Computed values

clean Si(001)-2×1, band of the Si-P stretch of PH2 bonded to Si (mixed with the motion of the slab's own bonds; one mode per cell) at the reacting site after the step PH3(g) → PH2* + H* (at the two atoms of one dimer (bare Si and bare Ge)), 2.4 nm² cell by r2SCAN+rVV10 (remark: not checked against measurements; this method's intensities are noisy on Si and Ge, and weak ones by twofold or more; the product may have lower forms) → infrared intensity (per cell, field normal to the surface) 2.3 km/mol